First-principles data

formula  space group  theory  remark  formation energy from the elements [eV/atom]
PbHgO$_2$  No. 51  vdW-DF-cx  doubtful: it relaxed to a cell whose proportions differ from the given one's by over 8%  -0.8